Q: What does HSE06 hybrid DFT give for BiF5 (No. 140)?
A: The calculated band gap is 0.00 eV.